| crystal | symmetry | system | method | result |
|---|---|---|---|---|
| (110) cubic TiV2Ir surface | F-43m | thickness t = 4.3 Å | PBEsol | workfunction 4.48 eV |
| Ti5Sn3 | P63/mcm | - | LDA | DOS near EF (about ±0.4 eV) 0.957 states/eV per atom |
| tetragonal MgLaPdSi2 | I-4m2 | - | HSE06 | DOS near EF (about ±0.4 eV) 0.211 states/eV per atom |
| (100) monoclinic TlHfS2F surface | P2_1/m | thickness t = 15.0 Å | HSE06 | EA 4.25 eV |
| tetragonal MgSc3Ru2 | P4/mmm | - | LDA | DOS near EF (about ±0.4 eV) 0.591 states/eV per atom |
| rhombohedral Sb4Te3 | R-3m | selenium on the tellurium site (3-fold site), 1 in every 12 substituted | PET-OMAD-S (machine-learned potential) | energy of substitution -0.12 eV |
| Pt2Ag3 | I4/mmm | (101) surface, 11.0 Å film | HSE12 | DOS near EF (about ±0.2 eV) 0.239 states/eV per atom |
| monoclinic MgMnO2 | C2/m | - | PBEsol | largest local magnetic moment (spin contribution) 4.218 μ_B |
| (11-20) rhombohedral ScPt4Al3 surface | R-3m | thickness t = 10.7 Å | PBEsol | workfunction 4.68 eV |
| (100) orthorhombic Sc5Co2In4 surface | Pbam | thickness t = 11.2 Å | HSE06 | workfunction 3.56 eV |
| orthorhombic Ga5As3Te3 | Pmm2 | germanium on the gallium site (next to 3 As and 1 Te), 1 in every 15 substituted | r2SCAN | a-axis length 4.108 angstrom; b-axis lattice constant 12.30 angstrom; lattice constant c 5.833 angstrom; mean dopant–neighbour distance over the 4 closest atoms 2.588 angstrom; ΔV_atom/V_atom 0.863 % |
| FeV2O4 | Fd-3m | Ti substituting for V, 1 in 8 | BEEF-vdW | DOS near EF (about ±0.4 eV) 0.711 states/eV per atom; spin polarisation of the electronic states near the Fermi level -91.30 %; net spin magnetic moment per cell 1.007 μ_B; largest local magnetic moment (spin contribution) 3.376 μ_B |